crystal  symmetry  functional  remark  formation energy referenced to the Amm2 phases of SnGeSeTe and SnGeSeS [meV per atom]
Sn3Ge3Se3TeS2  Amm2  PBE  doubtful: it includes the strain energy of another functional's geometry  7.647